DFT results

We ran PBEsol on monoclinic RaIrPtSe4O2 [C2] (remark: doubtful: the cell and its end members may not have kept one structure) and found that its energy of mixing from RaIrPtO6 and RaIrPtSe6 in the P312 structure is -0.033 meV/atom. When trigonal CdZn3S2Te2 [P3m1] is calculated with LDA, the calculated band gap is 0.17 eV. When triclinic Sc5Cu5O13 [P1] is calculated with r2SCAN+D3(BJ)-ATM, the calculated widest gap near the Fermi level is 1.762 eV and the calculated gap between filled and empty levels is 0.026 eV. When a free-standing 2D crystal of monoclinic TaSnS4 [C2/m] (1 layer) is calculated with HSE06+D3(BJ), the density of states within about 0.2 eV of the Fermi level is 0.340 states/eV per atom. When the (110) surface of tetragonal TiVC [I41md] (6.4 Å film) is calculated with PBEsol, the surface energy is 2.33 J/m2. We ran PBEsol on orthorhombic Sc4Cu5Ag [Amm2] and found that its density of states within about 0.4 eV of the Fermi level is 0.651 states/eV per atom, its highest zone-centre vibration of the computed cell is 253.4 cm⁻¹ and its energy of mixing from Sc2Ag3 and Sc2Cu3 in the I4/mmm structure is 18.59 meV/atom. When a neutral In-on-Au antisite in BaAuIn2Ge [I4mm] (25-atom cell, from the pure elements) is calculated with r2SCAN, the formation energy is 0.89 eV. We ran PBEsol on a neutral He interstitial in Pt2CuAl [P4/mmm] (32-atom cell) and found that its density of states within about 0.4 eV of the Fermi level is 0.221 states/eV per atom. We ran PBEsol on hexagonal Ti6Si2C [P-62m] and found that its calculated band gap is 0.00 eV. We ran LDA on a free-standing 2D crystal of monoclinic ScBi2SbSe6 [Cm] (1 layer) and found that its calculated smallest direct gap is 1.193 eV. We ran PBEsol on a neutral cobalt vacancy defect (site 1 of 2) in tetragonal FeCo4Al5 [P4/mmm] (40-atom cell) and found that its density of states within about 0.4 eV of the Fermi level is 0.593 states/eV per atom, its spin polarisation near the Fermi level is -12.30 %, its net spin moment of the cell is 0.882 μB and its largest spin moment on one atom is 0.404 μB. We ran OFR2 on neutral hydrogen at an interstitial site in trigonal InMnGaF6 [P312] (27-atom cell) and found that its net spin moment of the cell is 14 μB and its largest spin moment on one atom is 4.557 μB. We ran SCAN on oxygen at the carbon position in tetragonal Hf2Ti2CN3 [P4/mmm] (1 in 4) (remark: doubtful: it includes the strain energy of another functional's geometry) and found that its substitution energy is -3.72 eV. We ran MS-B86bl on a neutral gold vacancy defect in tetragonal Au4Ag4Sn [I4/mmm] (27-atom cell) and found that its density of states within about 0.4 eV of the Fermi level is 0.286 states/eV per atom. We ran r2SCAN+rVV10 on a sheet of SrThBr6 [Pmma] (1 layer) (remark: doubtful: it includes the strain energy of another functional's geometry) and found that its formation energy is -2.31 eV/atom. We ran r2SCAN on monoclinic Sc2Au2Zn3 [C2/m] and found that its volume is 17.5 Å³/atom. We ran HSE06 on the (001) surface of orthorhombic Rh2Sn [Pnma] (4.0 Å film) and found that its density of states within about 0.2 eV of the Fermi level is 0.479 states/eV per atom. When TlSe-type In0.5Ga0.5Se is calculated with MN12-SX, the density of states within about 0.4 eV of the Fermi level is 0.118 states/eV per atom. When a neutral C vacancy (next to 1 Cr, 1 Ta and 4 Zr) in CrZr2TaC4 [Cmmm] (32-atom cell) is calculated with HISS, the density of states within about 0.4 eV of the Fermi level is 0.106 states/eV per atom, the spin polarisation near the Fermi level is -24.79 %, the net spin moment of the cell is 10.61 μB and the largest spin moment on one atom is 2.786 μB. We ran vdW-DF-cx on ScPoBr [Pmmn] (remark: doubtful: the gap is so narrow that the bands may be crossed or inverted) and found that its calculated smallest direct gap is 0.321 eV. When the (11-20) surface of rhombohedral Mn2Fe2Co [R3m] (6.1 Å film) is calculated with PBEsol (remark: doubtful), the mean distance to the nearest neighbour is 2.350 Å, the distance between the film's outermost nuclei is 4.994 Å and the shortest distance between two atoms is 2.314 Å. When the (0001) surface of rhombohedral Au2Ag3 [R-3m] (11.8 Å film) is calculated with r2SCAN, the work function is 4.55 eV. We ran LDA on the (010) surface of monoclinic ZrCoSi [P21/m] (5.7 Å film) and found that its work function is 4.44 eV. When Fe8Ga [I4/mmm] is calculated with PBEsol, the lowest optical phonon at the zone centre (negative if imaginary) is 112.6 cm⁻¹.